Calculated properties

When the (110) surface plane of orthorhombic CsIr2Si2 [No. 70] is calculated with DFT-r2SCAN, the E_surf is 0.57 J/m². We ran DFT-r2SCAN on the (11-1) surface plane of monoclinic Ta3Ru2CuSn3 [No. 9] (remark: may be polar) and found that its E_surf is 1.86 J/m². When AcPd2Pb [Fm-3m] is calculated with r2SCAN+rVV10, the mean atomic volume is 23.2 Å^3/atom. We ran B3LYP-D3(BJ) on SiHCl2(NCCCC) at 150 °C and found that its TS energy on the oxide surface is 0.35 eV and its reaction energy on the oxide surface is -0.58 eV. When 4H-SiC, doped with 10^20.3 cm⁻³ Al, grown at 2100 °C with anion share 0.9 and 10^−1 bar of hydrogen is calculated with HSE06 defect energies in mass action (remark: hydrogen from H2 or its compound with the anion, whichever gives it the lower chemical potential), the log₁₀ of the valence-band hole concentration in cm⁻³ is 19.37, the log10 of the solid solubility limit in atoms/cm³ is 20.18 and the supersaturation Δμ is 0.109 eV. When orthorhombic MgPdPt [No. 65] is calculated with DFT-r2SCAN, the mean atomic volume is 15.3 Å^3/atom. When the (010) surface plane of orthorhombic LaAg2 [No. 74] is calculated with DFT-PBE, the E_surf is 0.82 J/m². When NaSrSb [P4/nmm] is calculated with DFT-r2SCAN, the mean atomic volume is 32.3 Å^3/atom. When Cu2ZnO4 [I41/amd] is calculated with a learned potential, on slabs that it relaxed and DFT didn't, the ⟨γ⟩_Wulff (MLIP-relaxed slabs, not DFT-relaxed) is 1.26 J/m², the relative area of the predominant {hkl} family on the equilibrium crystal shape (ECS), from MLIP-optimized slabs without DFT reoptimization is 58 %, the equilibrium morphology flatness from MLFF-optimised slabs without DFT re-optimisation is 1.75, the equilibrium morphology elongation (slabs optimised with an ML potential, not with DFT) is 1 and the ECS sphericity from MLFF-relaxed slabs without DFT relaxation is 0.90. When Si: the Si(001) surface with 1 Cl, 2 F and 1 H added, structure c1ff77 is calculated with DFT-r2SCAN, the E_rel (start = 0) is -1.94 eV. We ran DFT-r2SCAN on gurimite (barium orthovanadate) and found that its self-trapped hole (STH) binding energy is 0.67 eV and its STH level depth is 2.06 eV. When Ba3MgS3Cl2 [P63/mcm] is calculated with DFT-r2SCAN, the mean atomic volume is 26.0 Å^3/atom. When delafossite YbAgO2 is calculated with DFT-r2SCAN, the ρ_calc is 8.23 g/cm3, the energy above the convex hull of competing phases is -15 meV per atom and the crystal binding energy relative to isolated atoms is 4.88 eV per atom. We ran DFT-HSE06 on monoclinic CsAlS2 [No. 15] and found that its computed bandgap energy is 4.68 eV. We ran DFT-r2SCAN on Mg2NbGa2B4 [P-3m1] and found that its mean atomic volume is 12.3 Å^3/atom. We ran Tsu-Esaki tunnelling with the PBEsol/HSE06 barrier and PBEsol band mass on the HfN-gated HfO2/SiO2 bilayer (1.8 nm/0.7 nm) containing 2 cap-plane Al along with 3 O-plane and 4 contact-plane vacancies and found that its log10 of the gate leakage J_leak is -5.05 A/cm². When Mg2ScAlO5 [P63/mmc] is calculated with G0W0 with the Bethe-Salpeter equation (from r2SCAN), the computed G0W0+BSE optical gap is 5.91 eV, the lowest direct excitonic transition energy from G₀W₀ and the Bethe–Salpeter equation is 5.91 eV and the computed binding energy of the exciton associated with the optical gap is 0.58 eV. When orthorhombic Mn3Fe6Ga3Ge2 [No. 38] is calculated with DFT-r2SCAN, the mean atomic volume is 13.1 Å^3/atom. We ran DFT-r2SCAN on rhombohedral sodium bismuth sulfide [No. 166] and found that its formation energy per atom is -0.88 eV per atom. We ran r2SCAN+rVV10 on tetragonal Ba2CuO2I [No. 139] and found that its formation energy per atom is -2.13 eV per atom. When the (112) surface of Dy2Ni2Sn [Immm] is calculated with PET-MAD, on a structure that it relaxed and DFT didn't, the adsorption energy of atomic nitrogen with the structure optimized and evaluated by a machine-learning potential is -1.11 eV. We ran RPBE on the (100) surface of Ca3Mg4Si4 [Immm] and found that its adsorption energy of OH calculated with the RPBE functional is -1.66 eV. When the C–Si pair in GaN is calculated with VASP (PBE+U), the E_t − E_v is 0.3469 eV, the log₁₀ of the hole capture coefficient C_p is -6.41 cm³/s and the electron capture coefficient (radiative) is 4.08 10⁻¹³ cm³/s. We ran DFT-r2SCAN on rhombohedral lead hafnate [No. 161] and found that its ρ_calc is 10.11 g/cm3, its energy above the convex hull of competing phases is 18 meV per atom and its crystal binding energy relative to isolated atoms is 6.30 eV per atom.